{"compound": "organosilicate glass (SiCOH) with CH3/Si = 2/3 (Si27C18O45H54 model)", "system": "reaction Si-CH3 + NH3 → Si-NH2 + CH4 of one molecule with one Si-CH3 bond, at one 1.83 Å bond picked for a low transition state, with the attacked Si bonded to 3 O and 1 C, and the leaving C to 3 H and 1 Si at angles of 110°, 110° and 113° to the bond", "method": "transition-state theory on r2SCAN+rVV10", "remark": "not checked against measurements; the glass is a bond-switching model; may be several orders of magnitude too high; no tunnelling or back reaction", "log10(k/s⁻¹) at 25 °C, with the molecule already next to the bond": -9.3, "decadic logarithm of the rate in s⁻¹, normalised per bond, with the dissolved molecules in equilibrium with 1 bar of gas at 25 °C": -24.0}
{"compound": "AlCl3(ads) on Rh(211)", "method": "detailed balance with unit sticking on rev-vdW-DF2", "remark": "this method missed its lab check on binding energies; some starts fell apart, so it may be short-lived", "desorption rate constant at 200 °C, log10(k/s⁻¹)": -15.1, "desorption rate constant at 300 °C, log10(k/s⁻¹)": -9.6, "desorption rate constant at 400 °C, log10(k/s⁻¹)": -5.8}